Simulation summary

- nitrided SiO2 on Si(001), Si atom (bonded to 3 O at 1.61 to 1.62 Å and 1 Cl at 2.00 Å; bonded to the added Cl; 5.6 Å into the amorphous SiO2 from the other interface) at a Si dangling bond (backed by three O) with added Cl (charge 0; 5.7 Å into the amorphous SiO2 from the interface) in a stack: HSE06 ΔSCF (remark: atoms' shifts narrowly missed their lab check; one small model of the interface; the frozen core made Si's shifts 12% too large in test molecules) Si 2p core-level shift relative to the same atom in the defect-free structure 0.77 eV
- orthorhombic Hf0.5Zr0.5O2(100)/amorphous SiO2 stack, Si atom (bonded to 3 O at 1.63 to 1.65 Å and 1 Si at 2.39 Å; 1.4 Å from the defect's centre; 4.1 Å into the amorphous SiO2 from the interface) at an O vacancy (charge 0; 3.0 Å into the amorphous SiO2 from the interface) in a stack: HSE06 ΔSCF (remark: atoms' shifts narrowly missed their lab check; one small model of the interface; the alloy is an ordered stand-in; the frozen core made Si's shifts 12% too large in test molecules) Si 2p core-level shift relative to the same atom in the defect-free structure -0.64 eV
- SiO2 on polar 4H-SiC surfaces, Si atom (bonded to 3 O at 1.64 Å and 1 Si at 2.41 Å; 1.4 Å from the defect's centre; 2.6 Å into the amorphous SiO2 from the interface at the Si face (0001) of 4H-SiC) at an O vacancy (charge +2; 2.7 Å into the amorphous SiO2 from the interface at the Si face (0001) of 4H-SiC) in a stack: r²SCAN ΔSCF on HSE06 geometries (remark: atoms' shifts narrowly missed their lab check; one small model of the interface; the frozen core made Si's shifts 12% too large in test molecules; includes this model's interface dipole; not converged with the cell's size) Si 2p XPS peak shift toward higher binding energy relative to the mean line inside defect-free 4H-SiC 2.13 eV